DFT results

[(RPA+rSE)@PBEsol//r2SCAN+rVV10] SrO-terminated (001) surface of tetragonal SrTiO3, bare before adsorbing 2.5 HBr per nm², reaction HBr(g) → HBr(surface, split or whole), 1.21 nm² surface cell (remark: not checked against measurements; rSE may overbind here): ΔE_r averaged over coverage from 0 to this value = -2.33 eV
[r²SCAN] NbN (space group P-6m2), Ca on Nb's site (remark: a structure wasn't relaxed in its final electronic state): Bader charge on Ca = 1.25 e, local magnetic moment on Ca = 0.07 Bohr magnetons, relaxation volume = 4.0 Å³, shortest calcium-nitrogen distance = 2.33 angstrom, shortest calcium-niobium distance = 2.87 angstrom
[harmonic transition-state theory on optB88-vdW//rev-vdW-DF2] reaction Ir(MeCp)(cod)* + O* → Ir(cyclo[CCH2CH2CHCHCH2CH2CH])(MeCp)* + OH* on Ir(211) precovered with 7.7 O per nm², 1.82 nm² cell, cod: 1,5-cyclooctadiene (remark: the same calculation in rev-vdW-DF2 missed its lab check on clean surfaces' barriers; an adsorbed state may be short-lived; may be too fast, as any rise to the separated fragments isn't counted): lg(k_f/s⁻¹) at 200 °C, site-normalised, unit coverages = -1.6, lg(k_f/s⁻¹) at 300 °C, site-normalised, unit coverages = 1.0, lg(k_f/s⁻¹) at 400 °C, site-normalised, unit coverages = 2.8
[r2SCAN+rVV10] hydroxylated α-Al2O3(0001) (15.3 bridging OH nm⁻²), reaction O-H* + Ti(OMe)4 → O-Ti(OMe)3* + MeOH (first ligand exchange), 1.37 nm² supercell: saddle-point distance R(H···O) of the bond formed in the reaction = 1.26 angstrom, saddle-point distance R(Ti···O) of the bond formed in the reaction = 2.11 angstrom, TS bond length of the scissile O-H bond = 1.14 angstrom, TS bond length of the scissile Ti-O bond = 2.13 angstrom, lower bound on the imaginary frequency of the transition state = 476 cm^-1
[r2SCAN on HSE06 geometries] C (space group Fd-3m), W on C's site, charge +1, spin 1/2, about D2d symmetry, nucleus: C with 3 C at 1.50 to 1.52 Å and 1 W at 1.86 Å, 1.86 Å from the atom with the most spin, mean of 4 alike: net unpaired spin inside the atomic Voronoi polyhedron = 0.021 electrons
[ωB97M-V//r2SCAN+rVV10] fluorinated (-111) surface of monoclinic ZrO2 with 18.0 F atoms per nm², reaction Zr* + 4 F* + Hdmae(g) → Zr vacancy + ZrF3(dmae)(g) + HF(g) (dmae = 2-dimethylaminoethoxide) at a top Zr atom (originally bonded to 6 F; already out on the surface, 6.4 Å from its lattice site), on a reconstructed surface, cell area 1.33 nm² (remark: r2SCAN+rVV10 missed its lab check on which materials etch; the surface has many rebuilt forms, and lower ones may exist; the surface is metastable, as it has a lower form): overall ΔE per removed atom = 2.22 eV
[r2SCAN ΔSCF on r2SCAN+rVV10 geometries] Mo(110) (clean surface), surface Mo atom (bonded to 10 Mo, and to Al of the adsorbate; 0.1 Å below the adsorbate-free surface's top heavy atom) beside the adsorbed product of the step AlHMe2 → AlMe2* + H*, adsorbate coverage of 0.89 per nm² (remark: its lab check passed, but had no case like this; the product may have lower forms): Mo 3d5/2 core-level binding energy relative to E_F (calibrated against one experimental peak) = 227.48 eV, Mo 3d5/2 chemical shift referenced to the substrate's own Mo 3d5/2 line = -0.42 eV, initial-state contribution to the substrate-referenced molybdenum 3d5/2 binding-energy shift = -0.34 eV, final-state component of the Mo 3d5/2 CLS (referenced to the substrate line) = -0.08 eV
[r2SCAN+rVV10] short-circuited Pt(111)/Hf0.5Zr0.5O2(111)/Pt(111) capacitor with the film in the ferroelectric Pca2_1 phase, 6 cation planes thick, ordered alloy, fcc Pt strained to fit the film, abrupt single-domain model, polarization counted from cubic fluorite, with Si in place of all the outermost cations at its top interface, polarized toward the top interface, at the interface that the polarization points toward (remark: not checked against measurements; an electrode reconstructed; the film reconstructed here): areal density of O(film)–Pt(electrode) contacts = 6.6 per nm², minimum d(O–Pt) across the interface (film O, electrode Pt) = 2.10 angstrom, average length of interfacial contacts between O atoms of the film and Pt atoms of the electrode = 2.14 angstrom, areal density of Si(film)–Pt(electrode) contacts = 4.4 per nm², minimum d(Si–Pt) across the interface (film Si, electrode Pt) = 2.26 angstrom, average length of interfacial contacts between Si atoms of the film and Pt atoms of the electrode = 2.27 angstrom
[LAK on r2SCAN geometries] amorphous multicomponent oxide with In, Ga and Zn cations in a mole ratio of 2:3:1, Zn atom (bonded to 4 O; 2.58 Å from the defect) at an O vacancy with one H 5.5 Å away (charge +1; as H on metal; the missing O was bonded to 1 In and 2 Ga; the metals nearest to the vacant site are Ga at 1.8 Å, Ga at 2.1 Å, In at 2.3 Å, Ga at 2.8 Å and Ga at 3.3 Å) (remark: such values missed their lab check; a learned potential made the glass; the sign means little, as η is near 1): electric quadrupole interaction constant C_Q(⁶⁷Zn) = 19.2 MHz
[r2SCAN+rVV10 with HSE06 band edges] rhombohedral Bi2Se3 (space group R-3m), P_{i} center (remark: a lower state may be missing; a further charge may be stable; this method missed its lab check): lowest stable charge state q = -1 e
[LAK on r2SCAN geometries] a-In-Zn-O (cation ratio In:Zn = 1:2), Zn atom (bonded to 4 O; 3.62 Å from the defect) (the higher in coupling of 2 such) at interstitial H (charge -1; as H on metal; nearest metals Zn at 1.7 Å, Zn at 1.7 Å, Zn at 2.6 Å, Zn at 2.7 Å and Zn at 2.9 Å) (remark: such values missed their lab check; a learned potential made the glass; usually not the lowest form at this charge; includes a lasting rearrangement of the glass): electric quadrupole interaction constant C_Q(⁶⁷Zn) = 11.3 MHz
[r²SCAN] the Σ9 (221)[1-10] symmetric tilt grain boundary in fcc Cu, pulled along its normal at 0 K with the lateral lattice held, 80-site bicrystal 5.1 Å across at its narrowest with boundaries 12 Å apart, 450 eV cutoff, strain counted from the clean bicrystal's length, tension positive: normal stress at 12% strain = 12.2 GPa, normal stress at 15% strain = 13.1 GPa
[r2SCAN ΔSCF on HSE06 geometries] monoclinic HfO2(001) on amorphous SiO2, O atom (bonded to 1 Al at 1.81 Å and 2 Hf at 2.16 to 2.33 Å; bonded to the added Al; 1.9 Å into the monoclinic HfO2 from the interface) at an O vacancy with 2 Al in place of 2 Hf beside it (charge 0; 1.3 Å into the monoclinic HfO2 from the interface) in a stack (remark: atoms' shifts narrowly missed their lab check; one small model of the interface): O 1s XPS chemical shift from the mean line inside the monoclinic HfO2 layer of the defect-free stack = -0.43 eV
[transition-state theory with Eckart tunneling on r2SCAN-D4//ωB97X-D3(BJ)] gas-phase abstraction Ru(chd)(CO)3 + O → Ru(cyclo[CH2CHCHCHCHCH])(CO)3 + OH, chd: 1,3-cyclohexadiene (remark: not checked against measurements; in ωB97M-V at 300 °C it's limited by collisions, so only an upper bound; a far lower saddle may exist; overstated, as the saddle lies below the reactants; the pair may be trapped as a complex; a second search found a slower path, over a saddle): log10(k_∞/cm³ molecule⁻¹ s⁻¹) at 100 °C = -9.2, log10(k_∞/cm³ molecule⁻¹ s⁻¹) at 200 °C = -9.2, log10(k_∞/cm³ molecule⁻¹ s⁻¹) at 300 °C = -9.2, log10(k_∞/cm³ molecule⁻¹ s⁻¹) at 400 °C = -9.1
[r²SCAN] Ti2AlN (space group P63/mmc), MAX-phase structure, in tension along [10-10], other stresses relaxed: lowest phonon frequency at 17.5% tensile strain (small-supercell wavevectors, translational modes excluded, negative if imaginary) = 2.11 THz
[r²SCAN] amorphous In-Ga-Zn oxide (In:Ga:Zn = 2:1:1), O atom (bonded to 2 Ga and 1 Zn; 2.94 Å from the defect) at interstitial H (charge +1; as a hydroxyl; nearest metals Ga at 2.4 Å, Ga at 2.6 Å, Ga at 2.8 Å, In at 3.1 Å and Zn at 3.1 Å) (remark: not checked against measurements; a learned potential made the glass; without the cell's charged background, about 0.2 eV higher per unit of positive charge; with the core hole its sign may differ): initial-state ΔBE(O 1s) vs. the O mean in the defect-free film = -0.27 eV, initial-state chemical shift of the O 1s XPS binding energy from the same atom's defect-free value = 0.07 eV
[HSE06 + transition-state theory with a kT/h prefactor] O vacancy near the interface of SiO2 on the polar faces of GaN, 6.1 Å into the amorphous SiO2 from interface 1, the Ga face, (0001), of GaN against SiO2, total charge 0, reaction: Si-Si + a free H atom → Si• + H-Si, or a bridge of H (remark: one path at one site in one model; not checked against measurements): log10(k_reverse [s⁻¹]) at 125 °C, incl. ZPE = -10.1, log10(k_reverse [s⁻¹]) at 400 °C, incl. ZPE = -0.5
[RPBE//r2SCAN+rVV10] CuBr(110), reaction Cu* + Br* + NH3(g) → Cu vacancy + CuBr(NH3)(g) at a top Cu atom (originally bonded to 3 Br), 1.78 nm² surface cell (remark: not checked against measurements; the whole slab distorted, so it may not be the real surface): overall ΔE per removed atom = -0.06 eV
[PBEsol on HSE06 geometries] ZrSiO4 (space group I41/amd), N_{O} center, charge +3, spin 1, about C1 symmetry, nucleus: O with 1 Si at 1.62 Å and 2 Zr at 2.16 to 2.27 Å, 2.53 Å from the atom with the most spin (remark: this charge is never the stable one; a lower, rearranged state exists): isotropic hyperfine parameter a for ¹⁷O = -7.31 MHz, electron–nuclear dipolar coupling constant T for ¹⁷O (A∥ = A_iso + 2T) = -5.76 MHz, eQV_zz/h at the ¹⁷O nucleus = -2.25 MHz, net unpaired spin inside the atomic Voronoi polyhedron = 0.068 electrons
[r2SCAN+rVV10] SiO2(101) (α-cristobalite, 4.9 single silanols/nm²), band of the rock of CH2 bonded to C and Mo (one mode per cell) at the reacting site after the step O-MoCl4* + AlEt3 → O-MoEtCl3* + AlEt2Cl (earlier: MoCl5 binds at O-H and loses Cl as HCl), cell area 1.6 nm² (remark: such values missed their lab check in r2SCAN+rVV10; the product may have lower forms): band position (harmonic approximation) = 749 cm^-1, harmonic wavenumber after deuteration (H → D) = 552 cm^-1
[PBEsol ΔSCF on r2SCAN+rVV10 geometries] hydroxylated monoclinic HfO2(001) surface (7.6 bridging OH/nm²), O atom (bonded to C; accepting an H bond from O) of intact adsorbed CO2, adsorbate coverage of 0.95 per nm² (remark: not checked against measurements; a bond of the surface opens): O 1s core-level shift (CLS) from the line of O bound to C in gas-phase CO2 = -5.10 eV
[BEEF-vdW on rev-vdW-DF2 geometries] bare rutile GeO2(110), ordered monolayer of the amine C12H27N (R-NH2 → RNH2*, R = dodecyl), molecular coverage 4.2 nm⁻², 3 per periodic cell (remark: not checked against measurements; sensitive to the slab's thickness; not every molecule is bonded to the surface): reaction energy per molecule relative to the uncoated surface and gas-phase molecules (negative = favorable) = -1.85 eV
[HSE06] β-Ga2O3 (space group C2/m), Fe on Ga's site next to Zn on Ga's site, in its lowest form at each charge (remark: the supercell may bias an open shell's anisotropy; not checked against measurements): formation energy change ΔE_form of the defect in charge state 0 for a -1.5% hydrostatic change in cell volume = 25 meV, formation energy change ΔE_form of the defect in charge state 0 for a +1.5% hydrostatic change in cell volume = -27 meV, E_form(ε_biax = -2%) − E_form(ε_biax = 0), (001) plane, q = 0 = 13 meV, E_form(ε_biax = +2%) − E_form(ε_biax = 0), (001) plane, q = 0 = -38 meV, formation energy change ΔE_form of the defect in charge state 0 (uniaxial stress ∥ [100], -1% strain) = -1 meV, formation energy change ΔE_form of the defect in charge state 0 (uniaxial stress ∥ [100], +1% strain) = -9 meV
[RPBE ΔSCF on r2SCAN+rVV10 geometries] Ti(0001) (clean surface), C atom (in C2H5S; bonded to 3 H and C) of reacted EtSH (split into C2H5S (on Ti) and H (on Ti)), adsorbate coverage of 0.84 per nm² (remark: not checked against measurements; other products may be lower): core-level C 1s binding-energy shift (relative to C bonded to 3 H and C in gaseous EtSH, after adding the adsorbate-free surface's work function) = -1.24 eV